PBEsol+D3(BJ) run on In3GaAl4As8 (Pm), neutral As vacancy (site 8 of 8), 32-atom cell finished: computed ε(lowest unoccupied) − ε(highest occupied) = 0.000 eV
r2SCAN+D3(BJ) run on Mg2Al2Se5 (P-3m1), Zn substitutional on Al (ZnAl), 1/8 substitution finished: cell parameter a = 3.848 Å, cell length c = 16.04 Å, avg. dopant–NN distance (4 neighbors) = 2.446 Å, relative change in volume per atom = -0.299 %
DFT-r2SCAN run on Ta4CoSi (I422), (100) surface, 6.1 Å film finished: γ_surf = 3.33 J/m2
GAM run on Y2Au2Pb, slab model of the (100) surface, ~8 Å thick, outermost Au replaced by Cd finished: mean density of states in a window of roughly ±0.2 eV centred on EF = 0.749 states/eV per atom
DFT-HSE06 run on In3GaP2As2 (R3m), Sb substitutional on As (SbAs) (site 3 of 4), 1/12 substitution finished: substitution energy E_sub = 0.72 eV
DFT-r2SCAN run on BeCd3Te3Se (R3m) finished: speed of sound (shear waves, polycrystal) = 1.825 km s⁻¹, ΘD (elastic) = 195.8 K
DFT-r2SCAN run on Hf2TiNbSi8 (C222), Ta substituting for Hf, 1 in 8 finished: cell parameter a = 4.912 Å, unit-cell parameter b = 8.429 Å, cell length c = 8.702 Å, avg. dopant–NN distance (10 neighbors) = 2.720 Å, relative change in volume per atom = -0.734 %
HSE03 run on SrNiSi2 (R3m), (11-20) facet, 5.8 Å thick film finished: vacuum work function = 3.36 eV